Calculated properties

The reaction SnCl4(g) + H* → SnCl3* + HCl(g) (exchange with a surface group; the two bonds swap partners) at a surface Si atom on H-covered Si(111) (1.15 nm² cell) was studied in r²SCAN+rVV10, where its zero-point energy correction to the adsorption energy before reaction equals 0.00 eV.

Within r²SCAN+rVV10, the reaction O-SiHCl2* + H → O-SiHCl* + HCl (ligand's removal by a hydrogen atom; following O-H* + SiHCl3 → O-SiHCl2* + HCl; the grafted Si is bonded to one O of the surface) on α-cristobalite SiO2(101) with a single-silanol density of 4.9 nm⁻² (1.63 nm² supercell) (remark: no other adsorption site was searched) is found to have a zero-point energy correction to the adsorption energy before reaction of 0.03 eV.

The reaction SiCl2(g) → SiCl2* (addition to dangling bonds; one Si atom bonds to the bare site) at a bare C atom at a step's edge on otherwise H-covered 4H-SiC(0001) with bilayer steps (a neighbouring C bears H, 2.62 nm² cell) was studied in r²SCAN+rVV10, where its zero-point energy correction to the adsorption energy before reaction equals 0.02 eV and its zero-point energy correction to the reaction energy from the separated reactants to the product equals 0.05 eV.

The ligand transfer F* + AlCl(CH3)2 → CH3* + AlFCl(CH3), which hands CH3 to a top Hf atom (originally bonded to 5 F and 3 O) on HfO2(-111) (monoclinic, fluorinated surface, 18.3 F/nm²) (1.31 nm² surface cell) was studied in r²SCAN+rVV10 (remark: the starting site has a lower form; the surface is metastable, as it has a lower form), where its zero-point correction to the adsorption energy before reaction equals 0.06 eV.